Calculated properties

B2GP-PLYP-D3(BJ)//ωB97X-D3(BJ) predicts that the gas-phase dissociative ionization e⁻ + ScCp2(SiH3) → ScCp2 + SiH3⁺ + 2 e⁻ (remark: not checked against measurements) has a thermodynamic energy threshold E_thr at 0 K of 10.63 eV. ωB97M-V//ωB97X-D3(BJ) gives the gas-phase dissociative ionization e⁻ + Zr(NMe2)3(OSiH3) → Zr(NMe2)3⁺ + SiH3O + 2 e⁻ (remark: not checked against measurements) a thermodynamic energy threshold E_thr at 0 K of 11.04 eV. CCSD(T)//ωB97X-D3(BJ) gives the gas-phase ion-pair formation e⁻ + SnMe3(OSiH3) → SnMe2(OSiH3)⁺ + CH3⁻ + e⁻ (remark: not checked against measurements) a thermodynamic energy threshold E_thr at 0 K of 9.65 eV. B2GP-PLYP-D3(BJ)//ωB97X-D3(BJ) predicts that the gas-phase ion-pair formation e⁻ + Hf(SiH3)(NMe2)3 → Hf(SiH3)(NMe2)2⁺ + NMe2⁻ + e⁻ (remark: not checked against measurements) has a thermodynamic energy threshold E_thr at 0 K of 9.67 eV. CCSD(T)//ωB97X-D3(BJ) predicts that the gas-phase ion-pair dissociation e⁻ + ReOF4 → ReF4⁺ + O⁻ + e⁻ (remark: not checked against measurements; some of this molecule's thresholds have a large triples correction) has a thermodynamic energy threshold E_thr at 0 K of 14.79 eV. ωB97M-V//ωB97X-D3(BJ) gives the gas-phase ion-pair formation e⁻ + Pt(CO)2(NCMe) → Pt(CO)(NCMe)⁻ (rearranged) + CO⁺ + e⁻ (NCMe: acetonitrile) (remark: not checked against measurements; unsure, as CCSD(T) disagrees) a thermodynamic energy threshold E_thr at 0 K of 14.41 eV. r2SCAN-D4//ωB97X-D3(BJ) gives the gas-phase dissociative electron attachment e⁻ + VHEt3 → VEt3 + H⁻ (remark: not checked against measurements) a thermodynamic energy threshold E_thr at 0 K of 1.60 eV. CCSD(T)//ωB97X-D3(BJ) predicts that the gas-phase dissociative ionization e⁻ + ZnEt2(OH2) → ZnEt(OH2) + C2H5⁺ + 2 e⁻ (remark: not checked against measurements) has a thermodynamic energy threshold E_thr at 0 K of 11.11 eV.